DFT results

Compound  Case  Theory  Remark  Result
clean anatase TiO<sub>2</sub>(101)  surface Ti atom (bonded to 5 O, and to O of the adsorbate; 0.7 Å below the adsorbate-free surface's top heavy atom) beside intact adsorbed iPrOH, coverage 0.86 per nm²  HSE06 ΔSCF on r2SCAN+rVV10 geometries  its calibration, in a metal, may not carry over; less sure for a transition metal in a compound  E<sub>B</sub>(Ti 2p3/2) (adsorbate-free surface E<sub>vac</sub> = 0, calibrated to one experimental line) 463.73 eV
bare (001) surface of C54-TiSi<sub>2</sub>  surface Ti atom (bonded to 7 Si, and to 5 C of the adsorbate; 0.4 Å above the adsorbate-free surface's top heavy atom) beside reacted TiCp(NMe2)3 (split into C6H18N3Ti (on Si and Ti) and C5H5 (on Ti)), coverage 0.64 per nm²  r2SCAN ΔSCF on r2SCAN+rVV10 geometries  its lab check passed, but had no case like this; the thin slab distorts; the surface is metastable, as it has a lower form; its calibration, in a metal, may not carry over; other products may be lower  Ti 2p3/2 BE (vs. E<sub>F</sub>, one-point calibration to experiment) 454.24 eV
bare TiN(100) surface  surface Ti atom (bonded to 5 N, and to O of the adsorbate; 0.1 Å below the adsorbate-free surface's top heavy atom; one of 3 alike) beside intact adsorbed Si(nPr)(OMe)3, coverage 0.56 per nm²  r2SCAN ΔSCF on r2SCAN+rVV10 geometries  its lab check passed, but had no case like this; its calibration, in a metal, may not carry over  Ti 2p3/2 BE (vs. E<sub>F</sub>, one-point calibration to experiment) 454.90 eV